First-principles data

Substitutional Pd in germanium (uncharged) was studied in PBEsol (remark: rough, as its electronic state depends on the k-points), where its distance from Pd to Ge (the 4 nearest Ge) equals 2.39 Å.